{"compound": "interstitial oxygen near the interface between amorphous Al2O3 and the underlying amorphous InGaZnO4", "system": "5.3 Å into the amorphous InGaZnO4 from interface 2, bonded to 1 Ga + 1 O + 1 Zn at charge +2, bonded to 1 Ga + 2 In at charge -2", "method": "HISS", "remark": "one site in one model; not converged with the cell's size; its depth differs with its charge; the same calculation in HSE06 missed its lab check", "(0/-2) charge transition level above the VBM of amorphous InGaZnO4 [eV]": 2.40}
{"compound": "C on O's site near the interface of amorphous SiO2 on amorphous InGaZnO4 (model 2)", "system": "6.6 Å into the amorphous InGaZnO4 from interface 1", "method": "HISS", "remark": "one site in one model; a metastable level in HSE06; includes a wider rearrangement of the stack; an unsure charge correction; the same calculation in HSE06 missed its lab check", "(+3/+2) charge transition level above the VBM of amorphous InGaZnO4 [eV]": 2.05}